{"compound": "an isolated pair of neutral Rb and Ru atoms", "system": "lowest electronic state found, head-on collision, by centre-of-mass energy", "method": "scalar-relativistic r2SCAN", "remark": "not checked against measurements", "turning-point distance for a collision energy of 1000 eV [Å]": 0.654, "turning-point distance for a collision energy of 3000 eV [Å]": 0.4669}
{"compound": "an isolated pair of neutral Be and Te atoms", "system": "lowest electronic state found, head-on collision, by centre-of-mass energy", "method": "scalar-relativistic MP2", "remark": "not checked against measurements", "turning-point distance for a collision energy of 1000 eV [Å]": 0.3746, "turning-point distance for a collision energy of 3000 eV [Å]": 0.2334}
{"compound": "single gas-phase pair of neutral Na and Te atoms", "system": "lowest-energy electronic solution found, head-on encounter, energy as ECM", "method": "scalar-relativistic PBE0", "remark": "not checked against measurements", "turning-point distance for a collision energy of 1 eV [Å]": 2.005, "turning-point distance for a collision energy of 3 eV [Å]": 1.853, "turning-point distance for a collision energy of 10 eV [Å]": 1.578, "turning-point distance for a collision energy of 30 eV [Å]": 1.282, "turning-point distance for a collision energy of 100 eV [Å]": 0.996, "turning-point distance for a collision energy of 300 eV [Å]": 0.761}
{"compound": "single gas-phase pair of neutral He and Ru atoms", "system": "lowest-energy electronic solution found, head-on encounter, energy as ECM", "method": "scalar-relativistic Hartree-Fock", "remark": "not checked against measurements", "turning-point distance for a collision energy of 1 eV [Å]": 1.813, "turning-point distance for a collision energy of 3 eV [Å]": 1.450, "turning-point distance for a collision energy of 10 eV [Å]": 1.131, "turning-point distance for a collision energy of 30 eV [Å]": 0.878, "turning-point distance for a collision energy of 100 eV [Å]": 0.629, "turning-point distance for a collision energy of 300 eV [Å]": 0.4426}
{"compound": "single gas-phase pair of neutral K and V atoms", "system": "lowest-energy electronic solution found, head-on encounter, energy as ECM", "method": "scalar-relativistic PBE0", "remark": "not checked against measurements", "turning-point distance for a collision energy of 1 eV [Å]": 2.150, "turning-point distance for a collision energy of 3 eV [Å]": 1.836, "turning-point distance for a collision energy of 10 eV [Å]": 1.521, "turning-point distance for a collision energy of 30 eV [Å]": 1.243, "turning-point distance for a collision energy of 100 eV [Å]": 0.940, "turning-point distance for a collision energy of 300 eV [Å]": 0.709}
{"compound": "single gas-phase pair of neutral La and Bi atoms", "system": "lowest-energy electronic solution found, head-on encounter, energy as ECM", "method": "scalar-relativistic PBE0", "remark": "not checked against measurements", "turning-point distance for a collision energy of 300 eV [Å]": 1.065, "turning-point distance for a collision energy of 1000 eV [Å]": 0.795, "turning-point distance for a collision energy of 3000 eV [Å]": 0.584}
{"compound": "single gas-phase pair of neutral Ti and Cu atoms", "system": "lowest-energy electronic solution found, head-on encounter, energy as ECM", "method": "scalar-relativistic Hartree-Fock", "remark": "not checked against measurements", "turning-point distance for a collision energy of 3000 eV [Å]": 0.3541}
{"compound": "single gas-phase pair of neutral Si and Kr atoms", "system": "lowest-energy electronic solution found, head-on encounter, energy as ECM", "method": "scalar-relativistic r2SCAN", "remark": "not checked against measurements", "turning-point distance for a collision energy of 1000 eV [Å]": 0.508, "turning-point distance for a collision energy of 3000 eV [Å]": 0.3317}